We ran r²SCAN+D3(BJ)-ATM on the Ir$_\text{Pd}$ defect (6-fold site) in MgPd$_{3}$O$_{6}$ in #65 (1 in every 12 substituted) (remark: doubtful: it includes the strain energy of another functional's geometry) and found that its substitution energy is -0.87 eV. We ran MACE-MPA-0 (machine-learned potential) on the S$_\text{Se}$ defect (site 2 of 3) in Ba$_{2}$GeSe$_{4}$ in #11 (1 in every 16 substituted) and found that its substitution energy is -0.05 eV.